Computed values

r2SCAN run on Ag₄MgCd₈In₃Se₁₅I (#6) finished: mass density = 5.42 g/cm3, energy above the convex hull of competing phases = 25 meV/atom, crystal binding energy relative to isolated atoms = 2.80 eV per atom
HSE06 run on CdPt₄S₅ (#119) finished: calculated minimum direct band gap = 1.96 eV, calculated band gap with SOC = 1.68 eV
HSE06 run on W₂TeSe₃ (#194) finished: calculated band gap = 1.62 eV
r²SCAN+U+rVV10 run on KMo₄O₈ (#87) finished: highest magnetic moment on any atom = 1.32 μB, magnetization = 0.62 T, abs((N_↑ − N_↓)/(N_↑ + N_↓)) at EF = 100 %, energy change from FM to the most stable non-FM ordering = 9 meV per magnetic atom
r2SCAN run on La₃Y₅Al₈O₂₄ (#6) finished: compression modulus = 202 GPa
r²SCAN+rVV10 run on Ni₂Pt₄AgAu₃ (#12) finished: mass density = 17.65 g/cm3, energy above the convex hull of competing phases = 32 meV/atom, crystal binding energy relative to isolated atoms = 4.96 eV per atom, density of states at the Fermi energy = 0.47 per eV per atom
DD-r²SCANH with spin-orbit coupling run on MgHg3S4 (P-43m) finished: calculated band gap = 1.53 eV
PBEsol run on BaPdZn(001) surface (#129) finished: surface energy σ = 0.25 J m⁻²
r2SCAN run on IrSnGe3 (P3121) finished: shear modulus G = 55 GPa, Young's modulus E = 141 GPa
r²SCAN+U run on PbNi6O7 (P4/nmm) finished: compression modulus = 76 GPa
r²SCAN+rVV10 run on KAu (#221) finished: mass density = 6.78 g/cm3, energy above the convex hull of competing phases = 35 meV/atom, crystal binding energy relative to isolated atoms = 2.60 eV per atom, density of states at the Fermi energy = 0.03 per eV per atom
r2SCAN run on Cu4TaW3O16 (P1) finished: enthalpy of formation = -1.83 eV per atom
r2SCAN run on Zr₄BN(100) surface (#12) finished: surface energy σ = 1.81 J m⁻²
r2SCAN run on TaNiB₂ (#62), H interstitial finished: binding energy of a single interstitial H atom = -0.98 eV, change in cell volume induced by one extra hydrogen atom = 2.2 Å³, total magnetic moment of the cell with one extra H atom relative to the pristine cell = 0.00 μB
r2SCAN run on Ti₃Au₂C₂ (#164) finished: enthalpy of formation = -0.73 eV per atom
r2SCAN run on L12 Pd3Au (Pm-3m), (111) surface (remark: on (111), nearest to Pd) finished: dissociative adsorption barrier of gas-phase H₂O (r2SCAN) = 0.80 eV, DFT-r2SCAN reaction barrier for H₂O dissociation from the adsorbed molecular precursor = 1.16 eV, H₂O dissociation TS energy (r2SCAN) = 0.8 eV, r2SCAN energy of H₂O fragments coadsorbed on neighboring sites = 0.12 eV